Simulation summary

RPBE predicts that Mg diffusion along the Σ19 (331)[1-10] symmetric tilt grain boundary in fcc Al (remark: the same calculation in r2SCAN missed its lab check) has a relative energy of substitutional Mg, referenced to the most stable Mg state there of 0.00 eV, a relative energy of the substitutional Mg–vacancy pair on Al sites, referenced to the most stable Mg state there of 0.16 eV and a relative energy of the Mg interstitial or interstitialcy, referenced to the most stable Mg state there of 0.28 eV.